DFT results

crystal & space group & system & functional & remark & formation energy [eV] \\
\hline
GaIn$_{3}$Se$_{3}$S & P3m1 & neutral Ga interstitial, pure-element reservoirs, 32-atom supercell & r2SCAN+rVV10 & doubtful: it includes the strain energy of another functional's geometry & 1.67 \\